Computed values

With r2SCAN, we obtain for Mg3PI3 in Pm a lowest optical phonon frequency at Γ (imaginary shown as negative) of 31.80 cm^-1, an average high-frequency dielectric constant of 3.995 and a static refractive index n(0) averaged over directions of 1.999.
Calculations on K2CaH3F in Immm (+0.5% biaxial strain in the (001) plane) with PBEsol yield an atomic volume of 19.1 A^3/atom.
With HSE06, we obtain for orthorhombic Cd4SSeTe2 in Amm2 a computed bandgap energy of 1.31 eV.
With r2SCAN+rVV10, we obtain for B4P3N in Imm2 (+2% biaxial strain in the (010) plane) (remark: without LO-TO splitting) a highest Γ-point phonon frequency of 1073 cm^-1.
Calculations on Al<sub>2</sub>As<sub>5</sub>In<sub>3</sub> in No. 160 with r2SCAN yield a formation enthalpy of -0.46 eV per atom.
With SevenNet-l3i5 (machine-learned potential), we obtain for GaInTiZr in No. 99 (remark: doubtful: it relaxed to a cell whose proportions differ from the given one's by over 8%; without LO-TO splitting) a highest Γ-point phonon frequency of 195 cm^-1.
With DD-PBE0, we obtain for HKRb<sub>2</sub>Te in No. 123 (uniaxial [100] strain of +3%) a computed smallest direct gap of 4.184 eV.
With r2SCAN, we obtain for B<sub>4</sub>CdMg in No. 47 a density of electronic states g(E) within roughly 0.4 eV on either side of the Fermi level of 0.194 states/eV per atom and an alloy formation enthalpy from the P6/mmm parent compounds MgB<sub>2</sub> and CdB<sub>2</sub> of 13.67 meV per atom.
Calculations on AcCuF<sub>6</sub> in No. 12 (at 10 GPa) with HSE06 yield a computed bandgap energy of 4.04 eV.
With PET-MAD-S 1.6 (machine-learned potential), we obtain for PbSe<sub>3</sub>TeZn<sub>3</sub> in No. 6 an atomic volume of 26.9 A^3/atom.
With vdW-DF-cx, we obtain for IrRuW<sub>2</sub> in No. 139 an atomic volume of 14.8 A^3/atom.
Calculations on Ge<sub>5</sub>PbSn<sub>2</sub> in No. 160 with PET-MAD-S 1.6 (machine-learned potential) yield an atomic volume of 28.4 A^3/atom.
Calculations on Au<sub>3</sub>Er<sub>4</sub>Li in No. 123 with PET-OMat-S (machine-learned potential) (remark: not the ground state) yield a lowest optical phonon frequency at Γ (imaginary shown as negative) of 33.09 cm^-1.
Calculations on Al2PSb in R3m with r2SCAN (remark: without LO-TO splitting) yield a highest Γ-point phonon frequency of 418 cm^-1.
Calculations on InGa2AlSb4 in R3m with SevenNet-0 (machine-learned potential) yield an elastic stiffness coefficient c<sub>44</sub> of 13.91 GPa, a Poisson's ratio (Hill) of 0.343, a hardness (Vickers, empirical estimate) of 2.188 GPa, a polycrystalline longitudinal sound velocity of 3.468 km s⁻¹, an isotropic aggregate V<sub>S</sub> of 1.696 km s⁻¹ and an elastic-constant Debye temperature T<sub>D</sub> of 179.3 K.
As measured, unstrained HgTe (F-43m) has a band gap of 0.0 eV (300 K). Calculations on HgTe in No. 216 (+2% [111] uniaxial strain, lateral dimensions fixed) with HSEsol yield a computed bandgap energy of 0.00 eV.
With r2SCAN, we obtain for ScGaWO6 in P-31c a maximum zone-centre vibrational frequency of the computational cell of 820.3 cm^-1.
With r2SCAN, we obtain for Al<sub>4</sub>FeMn<sub>3</sub> in No. 123 ((110) in-plane biaxial strain of -1.5%) (remark: doubtful: it relaxed to a cell whose proportions differ from the given one's by over 8%; without LO-TO splitting) a highest Γ-point phonon frequency of 376 cm^-1.
With r2SCAN, we obtain for As<sub>3</sub>Sr in No. 12 a lowest optical phonon frequency at Γ (imaginary shown as negative) of 45.70 cm^-1.
Calculations on Ga<sub>2</sub>Mg<sub>3</sub>Rh in No. 71 (uniaxial [100] strain of -1%) with PBEsol (remark: without LO-TO splitting) yield a highest Γ-point phonon frequency of 301 cm^-1.
With LDA, we obtain for CoLuOP in No. 129 ((001) in-plane biaxial strain of -1.5%) a density of electronic states g(E) within roughly 0.2 eV on either side of the Fermi level of 0.393 states/eV per atom, a spin polarisation near the Fermi level of 15.42 % and a maximum local spin moment of 0.363 μ_B.
With PET-OMAD-S (machine-learned potential), we obtain for Pb<sub>2</sub>S<sub>3</sub>SeZn<sub>2</sub> in No. 166 a lowest optical phonon frequency at Γ (imaginary shown as negative) of -102.5 cm^-1.
With LDA, we obtain for BaCu<sub>2</sub>Mg in No. 166 (lattice fixed to that of BaMgAu<sub>2</sub>) a computed bandgap energy of 0.00 eV.
Calculations on Ca<sub>2</sub>GaMg<sub>3</sub> in No. 166 with SCAN yield a computed bandgap energy of 0.00 eV.
Calculations on Pb<sub>3</sub>SeSn<sub>2</sub>Te<sub>4</sub> in No. 107 with PBEsol (remark: doubtful: the gap is so narrow that the bands may be crossed or inverted) yield a computed smallest direct gap of 0.029 eV.
Calculations on CaOSrTe in No. 186 with SevenNet-l3i5 (machine-learned potential) yield an elastic stiffness coefficient c<sub>44</sub> of 18.16 GPa, a Poisson's ratio (Hill) of 0.341, a polycrystalline longitudinal sound velocity of 3.945 km s⁻¹, an isotropic aggregate V<sub>S</sub> of 1.940 km s⁻¹ and an elastic-constant Debye temperature T<sub>D</sub> of 211.4 K.
Calculations on CGe<sub>3</sub> in No. 160 with PBEsol yield an elastic stiffness coefficient c<sub>33</sub> of 223.5 GPa, an elastic stiffness coefficient c<sub>44</sub> of 53.22 GPa, a direction-averaged Drude plasma frequency of 2.429 eV, an intraband plasma energy for polarisation parallel to the basal plane of 2.813 eV, a ρ<sub>0λ</sub> averaged over transport directions of 48.95 10⁻¹⁶ Ω m² and a basal-plane ρλ of 38.10 10⁻¹⁶ Ω m².
Calculations on Pb<sub>8</sub>SSe<sub>3</sub>Te<sub>4</sub> in No. 166 with PBEsol yield a bulk elastic modulus of 50 GPa.
Calculations on Ca<sub>2</sub>Ga<sub>4</sub>O<sub>7</sub>S in No. 160 with PBEsol (remark: without LO-TO splitting) yield a highest Γ-point phonon frequency of 667 cm^-1.
With LDA, we obtain for Cs2CaBrClI2 in Immm an average high-frequency dielectric constant of 3.088 and a static refractive index n(0) averaged over directions of 1.757.
With SevenNet-l3i5 (machine-learned potential), we obtain for Ag<sub>3</sub>CuIn<sub>2</sub> in No. 10 a lowest optical phonon frequency at Γ (imaginary shown as negative) of 44.25 cm^-1.
Calculations on AlCuIn<sub>4</sub>S<sub>8</sub> in No. 111 (lattice fixed to that of CuIn<sub>4</sub>AlSe<sub>8</sub>) with HSE06 yield an average nearest-neighbor distance of 2.389 Å and an average nearest-neighbor distance at the 3-coordinate S site of 2.472 Å.